Task: estimate the DFT-r2SCAN result for K2ZnSnO4 in I-4.
Answer: formation energy -1.72 eV per atom

Task: estimate the DFT-r2SCAN result for Ga3Hf4 in No. 191.
Answer: formation energy -0.49 eV per atom

Q: What does r2SCAN+rVV10 give for GaOF in Pmmn?
A: The formation energy is -2.44 eV per atom.

Task: estimate the r2SCAN+U result for SrCoCmSbO6 in No. 8.
Answer: formation energy -2.48 eV per atom

Q: What does r2SCAN+rVV10 give for Ga2RaI8 in No. 12?
A: The formation energy is -0.94 eV per atom.

Task: estimate the DFT-r2SCAN result for Fe11Co5 in P4/mmm.
Answer: formation energy -0.15 eV per atom

Task: estimate the r2SCAN+rVV10 result for Ba3Au3P2 in Cmcm.
Answer: formation energy -0.93 eV per atom

Q: What does DFT-r2SCAN give for Ge3Si13 in No. 1?
A: The formation energy is 0.01 eV per atom.

Task: estimate the DFT-r2SCAN result for NbMn2Ni9 in P4/mmm.
Answer: formation energy -0.21 eV per atom

Task: estimate the r2SCAN+rVV10 result for Nb2WSe4S2 in R3m.
Answer: formation energy -0.92 eV per atom

Task: estimate the r2SCAN+rVV10 result for K6OS2 in No. 14.
Answer: formation energy -1.19 eV per atom

Task: estimate the DFT-r2SCAN result for Sc2O2Te in No. 194.
Answer: formation energy -2.95 eV per atom